Simulation summary

r2SCAN gives the (10-12) surface of Zn2InGaO5 (P63/mmc) (ending in half a plane of O over O, half a plane of Ga, Zn, half a plane of O and O) a filled surface-state level above E_v of 0.11 eV and a mean in-plane tensile surface stress of 0.8 N/m.
r2SCAN gives the (001) surface of K2Zn(NH2)4 (P-1) (ending in H over H) a filled surface-state level above E_v of 0.10 eV and a mean in-plane tensile surface stress of 0.1 N/m.
r2SCAN predicts that the (31-2) surface of Tb4N2Se3 (C2/m) (ending in N over Tb4Se3) (remark: 4f levels left out) has a filled surface-state level above E_v of 0.11 eV and a mean in-plane tensile surface stress of 0.8 N/m.
r2SCAN+U gives a monoclinic AgMgNiF6(001) slab (#15) (terminated by a half-occupied layer of Ag, with 3 F beneath) a filled surface-state level above E_v of 0.37 eV and a mean in-plane tensile surface stress of -0.4 N/m.
r2SCAN predicts that a beta-In2S3(001) slab (terminated by 2 S, with 2 In, 2 S and In beneath) has a filled surface-state level above E_v of 0.18 eV and a mean in-plane tensile surface stress of 1.0 N/m.
r2SCAN+U gives a NASICON-type MnTi4(PO4)6(0001) slab (Ti-terminated, with 3 O beneath) a filled surface-state level above E_v of 1.38 eV and a mean in-plane tensile surface stress of -2.3 N/m.
r2SCAN gives a trigonal CaIr2O6(0001) slab (#162) (terminated by a half-occupied layer of Ca, with 3 O beneath) a filled surface-state level above E_v of 0.28 eV and a mean in-plane tensile surface stress of -2.7 N/m.
r2SCAN predicts that a hexagonal Nd3CuSnS7(10-10) slab (#173) (terminated by a half-occupied layer of Cu, with S beneath) (remark: 4f levels left out) has a filled surface-state level above E_v of 0.34 eV and a mean in-plane tensile surface stress of -0.2 N/m.
r2SCAN+rVV10 predicts that a monoclinic Sr6Te3SeS2(010) slab (#12) (Sr2TeS-terminated, with Sr2TeSe beneath) has a filled surface-state level above E_v of 0.14 eV and a mean in-plane tensile surface stress of 0.6 N/m.
r2SCAN gives a hexagonal Li2B10H10(10-11) slab (#181) (terminated by H (out of BH4), with a half-occupied layer of H, B, LiH, BH3 (out of BH4) and B beneath) a filled surface-state level above E_v of 0.29 eV and a mean in-plane tensile surface stress of 0.0 N/m.
r2SCAN gives an orthorhombic Cu2O(021) slab (#63) (terminated by a half-occupied layer of Cu, with Cu and O beneath) a filled surface-state level above E_v of 0.37 eV, a depth of empty surface states below the conduction band minimum of 0.24 eV and a mean in-plane tensile surface stress of 0.7 N/m.
r2SCAN+U predicts that a tetragonal SrNi2V2O8(100) slab (#110) (V-terminated, with O beneath) has a filled surface-state level above E_v of 0.50 eV, a depth of empty surface states below the conduction band minimum of 0.12 eV and a mean in-plane tensile surface stress of 3.9 N/m.
r2SCAN predicts that a tetragonal CdZnGe2P4(100) slab (#82) (terminated by 2 P, with CdZnGe2 beneath) has a filled surface-state level above E_v of 0.11 eV and a mean in-plane tensile surface stress of 1.2 N/m.
r2SCAN gives a monoclinic RbInP2O7(100) slab (#14) (O-terminated, with O and PO beneath) a filled surface-state level above E_v of 0.81 eV, a depth of empty surface states below the conduction band minimum of 0.35 eV and a mean in-plane tensile surface stress of 1.0 N/m.
r2SCAN+U gives a rhombohedral CaMoF6(01-12) slab (#148) (F-terminated, with 2 F beneath) a filled surface-state level above E_v of 0.39 eV and a mean in-plane tensile surface stress of 0.0 N/m.
r2SCAN predicts that the (100) surface of type-I clathrate Si (Pm-3n) (ending in half a plane of Si over 2 Si) has a filled surface-state level above E_v of 0.68 eV, a depth of empty surface states below the conduction band minimum of 0.37 eV and a mean in-plane tensile surface stress of 0.9 N/m.